r²SCAN predicts that intermetallic CuAg₂Ga₈ [Immm] has a ρλ figure of merit along the worst transport axis of 20.0 ×10⁻¹⁶ Ω m².
r²SCAN gives intermetallic Ca₂LaY [P4mm] a ρλ figure of merit along the worst transport axis of 90.6 ×10⁻¹⁶ Ω m² and a transport spin polarisation of -15 %.